Computed values

Crystal, System, Theory, Remark, Initial-state In 1s core-level binding energy shift relative to the In average in the defect-free film [eV], Initial-state indium 1s core-electron binding energy minus that of the same atom without the defect [eV]
a-InGaZnO (In:Ga:Zn = 3:1:1), "In atom (bonded to 5 O; 2.93 Å from the defect) at interstitial H (charge -1; as a hydroxyl; nearest metals Zn at 2.6 Å, In at 2.9 Å, In at 2.9 Å, Ga at 3.0 Å and In at 3.1 Å)", DFT-r2SCAN, "not checked against measurements; a learned potential made the glass; it may ionize in a larger cell; metals trap two of the electrons, and in HSE06 such forms are almost never as stable as charge +1; without the cell's charged background, about 0.2 eV higher per unit of positive charge; with the core hole its sign may differ", -0.03, -0.19
a-InGaZnO (In:Ga:Zn = 3:1:2), "In atom (bonded to 6 O; 2.69 Å from the defect) at interstitial H (charge -1; as a hydroxyl; nearest metals Ga at 2.3 Å, Zn at 2.6 Å, In at 2.7 Å, Ga at 2.8 Å and In at 2.8 Å)", DFT-r2SCAN, "not checked against measurements; a learned potential made the glass; it may ionize in a larger cell; metals trap two of the electrons, and in HSE06 such forms are almost never as stable as charge +1; without the cell's charged background, about 0.2 eV higher per unit of positive charge; with the core hole its sign may differ", -0.05, 0.17
In-Ga-O in the amorphous phase (In:Ga at. ratio 1:1), "In atom (bonded to 5 O; 3.72 Å from the defect) at an O vacancy with one H 3.3 Å away (charge -1; as H on metal; the missing O was bonded to 1 In and 2 Ga; the metals nearest to the vacant site are In at 1.5 Å, Ga at 1.7 Å, Ga at 2.7 Å, Ga at 3.5 Å and In at 3.7 Å)", DFT-r2SCAN, "not checked against measurements; a learned potential made the glass; metals trap two of the electrons, and in HSE06 such forms are almost never as stable as charge +1; without the cell's charged background, about 0.2 eV higher per unit of positive charge; with the core hole its sign may differ", -0.43, -0.48
amorphous In-Zn oxide (In:Zn = 2:1), "In atom (bonded to 5 O; to 6 O without the defect; 2.96 Å from the defect) at interstitial H (charge +1; as a hydroxyl; nearest metals Zn at 2.5 Å, In at 2.6 Å, In at 2.6 Å, Zn at 2.7 Å and In at 2.8 Å)", DFT-r2SCAN, "not checked against measurements; a learned potential made the glass; without the cell's charged background, about 0.2 eV higher per unit of positive charge; with the core hole its sign may differ", 0.31, 0.12
am-In2O3, "In atom (bonded to 6 O; 3.95 Å from the defect) at an O vacancy holding one H (charge +1; as H on metal; the missing O was bonded to 4 In; nearest metals In at 2.1 Å, In at 2.1 Å, In at 2.4 Å, In at 2.5 Å and In at 3.5 Å)", DFT-r2SCAN, "not checked against measurements; a learned potential made the glass; without the cell's charged background, about 0.2 eV higher per unit of positive charge; with the core hole its sign may differ", -0.61, 0.11
a-InGaZnO (In:Ga:Zn = 1:4:1), "In atom (bonded to 6 O; 3.61 Å from the defect) at an O vacancy (charge +2; the missing O was bonded to 3 Ga; nearest metals Ga at 1.6 Å, Ga at 2.3 Å, Ga at 3.0 Å, Ga at 3.2 Å and Ga at 3.3 Å)", DFT-r2SCAN, "not checked against measurements; a learned potential made the glass; includes a lasting rearrangement of the glass; without the cell's charged background, about 0.2 eV higher per unit of positive charge; with the core hole its sign may differ", 0.28, 0.23
amorphous In-Zn oxide (In:Zn = 1:3), "In atom (bonded to 5 O; 2.99 Å from the defect) at an O vacancy with one H 3.4 Å away (charge -1; as H on metal; the missing O was bonded to 3 In and 1 Zn; the metals nearest to the vacant site are In at 1.7 Å, Zn at 2.0 Å, Zn at 2.2 Å, Zn at 2.7 Å and Zn at 3.0 Å)", DFT-r2SCAN, "not checked against measurements; a learned potential made the glass; it may ionize in a larger cell; metals trap two of the electrons, and in HSE06 such forms are almost never as stable as charge +1; without the cell's charged background, about 0.2 eV higher per unit of positive charge; with the core hole its sign may differ", 0.28, 0.10
a-InGaZnO (In:Ga:Zn = 2:1:2), "In atom (bonded to 6 O; 3.78 Å from the defect) at an O vacancy holding one H (charge -1; as H on metal; the missing O was bonded to 3 In and 1 Ga; nearest metals Ga at 1.8 Å, In at 2.2 Å, In at 2.4 Å, In at 2.5 Å and Ga at 3.4 Å)", DFT-r2SCAN, "not checked against measurements; a learned potential made the glass; it may ionize in a larger cell; metals trap two of the electrons, and in HSE06 such forms are almost never as stable as charge +1; without the cell's charged background, about 0.2 eV higher per unit of positive charge; with the core hole its sign may differ", -0.01, -0.08